TaCl<sub>5</sub>/wurtzite ZnO(10-10) adsorption system, fluorinated surface with 11.9 fluorine atoms/nm², molecular adsorption, coverage 0.75 nm⁻²; ωB97M-V//r2SCAN+rVV10 (remark: not checked against measurements; the surface is metastable, as it has a lower form; at best metastable, as a reacted form is lower in r2SCAN+rVV10; a bond of the surface opens); binding energy to the surface (negative if bound) -1.64 eV
adsorbed CH<sub>3</sub>NH<sub>2</sub> on Si-terminated Mo<sub>3</sub>Si(110); rev-vdW-DF2 (remark: this method missed its lab check); ΔE<sub>ads</sub> (negative for stable adsorption) -1.29 eV; ΔE<sub>form</sub> with CH<sub>4</sub>, NH<sub>3</sub> and H<sub>2</sub> gases as the energy reference -0.25 eV